{"compound": "MoSiC2", "space_group": "P-4m2, no. 115", "system": "+3% biaxial strain in the (001) plane", "method": "DFT (PBE)", "(001) out-of-plane strain [%]": -2.761}
{"compound": "Ta2NbMo2C5", "space_group": "I4/mmm, no. 139", "system": "-2% biaxial strain in the (001) plane", "method": "DFT (PBE)", "(001) out-of-plane strain [%]": 0.827}
{"compound": "CuZn2ScSe4", "space_group": "I-42m, no. 121", "system": "-3% biaxial strain in the (001) plane", "method": "DFT (PBE)", "remark": "doubtful", "(001) out-of-plane strain [%]": 3.891}
{"compound": "NbNO", "space_group": "I41md, no. 109", "system": "-1.5% biaxial strain in the (001) plane", "method": "DFT (PBEsol)", "(001) out-of-plane strain [%]": 2.386}